First-principles data

## rearranged m-HfO2(001) slab with HCl adsorbed on the bare surface at an areal density of 11.4 nm⁻², reaction HCl(g) → HCl(surface, split or whole), 1.05 nm² cell
rev-vdW-DF2//r2SCAN+rVV10 results
remark: not checked against measurements; a rebuilt layer, which a real surface needn't reach
mean reaction energy (from zero up to this coverage): -1.15 eV
mean reaction energy (from 8.5 per nm² up to this coverage): -0.81 eV

## PhSH adsorbed on α-cristobalite SiO2(101) with 2.4 OSiMe3 and 2.4 OH per nm², coverage 0.61 per nm², intact
HSE06-D3//r2SCAN+rVV10 results
remark: not checked against measurements; distant slab atoms move, so it may depend on the cell's size; one of several forms of this termination
adsorption energy (negative if bound): -0.75 eV

## ZnInGaO4 (indium gallium zinc oxide) (space group R3m), iridium dopant on an indium site
r2SCAN with HSE06 band edges results
remark: the carriers may be the host's own; a charge may not be stable
highest stable charge: 3 e

## amorphous In-Zn oxide (In:Zn = 2:1), Zn atom (bonded to 5 O; to 4 O without the defect; 2.47 Å from the defect) at interstitial H (charge -1; as a hydroxyl; nearest metals Zn at 2.5 Å, Zn at 2.6 Å, In at 2.6 Å, In at 2.6 Å and In at 2.8 Å)
LAK on r2SCAN geometries results
remark: such values missed their lab check; a learned potential made the glass; it may ionize in a larger cell; metals trap two of the electrons, and in HSE06 such forms are almost never as stable as charge +1; includes a lasting rearrangement of the glass
quadrupole coupling C_Q of ⁶⁷Zn: 17.0 MHz